| crystal | space group | case | functional | remark | formation energy E_f [eV] |
|---|---|---|---|---|---|
| Ni3CoSi8 | Cmmm | neutral Si on the Ni site (Si_Ni) (site 1 of 2), 24-atom supercell, elemental reference states | LDA | doubtful: it includes the strain energy of another functional's geometry | 2.82 |
| ordered Sn0.375Si0.125Ge0.5 | P3m1 | neutral Ge vacancy (V_Ge) (site 2 of 4), 32-atom supercell, elemental reference states | PET-OMAD-S (machine-learned potential) | - | 1.81 |
| SnSiO4 | Cmmm | neutral Si-on-Sn antisite, 24-atom cell, from the pure elements | r2SCAN | doubtful | -2.56 |
| ordered CuSe0.5Te0.5 | Pmm2 | neutral Se vacancy (V_Se), 32-atom supercell, elemental reference states | PET-OMAD-S (machine-learned potential) | doubtful: it includes the strain energy of another functional's geometry | 1.07 |
| ordered Sn0.25Si0.25Ge0.5 | P3m1 | neutral Li interstitial (Li_i), 36-atom supercell, elemental reference states | LDA | doubtful: it includes the strain energy of another functional's geometry | -0.34 |
| CoIrSi2 | P2_1 | neutral Si on the Co site (Si_Co), 32-atom supercell, elemental reference states | PET-OMat-S (machine-learned potential) | - | 3.52 |
| ordered CuIn0.5Ga0.5O2 | P-6m2 | neutral native O interstitial (O_i), 48-atom supercell, elemental reference states | r2SCAN+rVV10 | doubtful: it includes the strain energy of another functional's geometry | -0.51 |
| ordered Ga0.5Al1.5O3 | R3 | neutral Al vacancy (V_Al) (site 3 of 3), 40-atom supercell, elemental reference states | MACE-MPA-0 (machine-learned potential) | - | 11.93 |
| SnMg14Sb | Amm2 | neutral Sb on the Mg site (Sb_Mg) (site 4 of 7), 32-atom supercell, elemental reference states | MACE-MPA-0 (machine-learned potential) | - | -0.52 |
| SiGe7 | P3m1 | neutral Ge vacancy (site 3 of 7), 72-atom cell, Si-rich | PBEsol | - | 2.13 |
| Al2InN3 | P3m1 | neutral N vacancy (V_N) (site 3 of 6), 36-atom supercell, elemental reference states | PBEsol | - | 0.74 |
| Sr2BN2Br | R-3m | neutral N vacancy (V_N), 24-atom supercell, elemental reference states | PBE | doubtful: it includes the strain energy of another functional's geometry | 4.03 |
| lautite (CuAsS) | Pnma | neutral Cu on the As site (Cu_As), 24-atom supercell, elemental reference states | PBEsol | - | 0.78 |
| H2CdGeO4 | Pm | neutral Cd vacancy (V_Cd), 32-atom supercell, elemental reference states | r2SCAN | doubtful: it includes the strain energy of another functional's geometry | 5.13 |
| cubic strontium disilicide | - | neutral B interstitial (B_i), supercell size: 24 atoms, chemical potential limit: Sr-rich | PBEsol | - | 2.14 |
| Nb2ZrCN2 | I4/mmm | neutral Nb vacancy (V_Nb), 30-atom supercell, elemental reference states | PBE | doubtful: it includes the strain energy of another functional's geometry | 1.46 |
| ordered Si0.5Ge0.5 | Cm | neutral Si vacancy (V_Si) (site 1 of 6), supercell size: 36 atoms, chemical potential limit: Si-rich | PBEsol | - | 3.01 |
| ordered ZnS0.5Se0.5 | R3m | neutral S on the Se site (S_Se), 28-atom supercell, elemental reference states | PBE+D3(BJ) | doubtful: it includes the strain energy of another functional's geometry | -0.62 |
| ordered Si0.5Ge2.5N4 | Pm | neutral Cu interstitial (Cu_i), 28-atom supercell, elemental reference states | PBEsol | doubtful | 3.06 |
| ordered Ga0.8Al0.2As | I-4 | neutral As vacancy (V_As) (next to 4 Ga), 30-atom supercell, elemental reference states | PBEsol | - | 3.35 |
| β-AuTi3 | Pm-3n | neutral H interstitial (H_i), supercell size: 32 atoms, chemical potential limit: Au-rich | LDA | doubtful: it includes the strain energy of another functional's geometry | -0.98 |
| ordered HgS0.5Se0.5 | P3m1 | neutral Hg on the Se site (Hg_Se), -3% biaxial (0001) strain, 36-atom supercell, elemental reference states | PBE+D3(BJ) | doubtful: it includes the strain energy of another functional's geometry | 1.58 |
| wurtzite GaN | P63mc | neutral N interstitial, 36-atom cell, N-rich | PBEsol | - | 4.59 |
| ordered GaAs0.75Sb0.25 | Amm2 | neutral As vacancy (V_As) (site 1 of 2), 32-atom supercell, elemental reference states | PET-OMat-S+D3(BJ) (machine-learned potential) | - | 2.38 |